{"compound": "Cd2TeSe", "space_group": "I-42d", "system": "face: (1 0 2)", "method": "r2SCAN+rVV10", "mean surface energy of the equilibrium shape [J/m²]": 0.42, "share of the equilibrium shape on its main form of face [%]": 63, "flatness of the equilibrium shape": 1, "elongation of the equilibrium shape": 1, "sphericity of the equilibrium shape": 0.91, "formation energy of a 5 nm particle [eV per atom]": -0.507}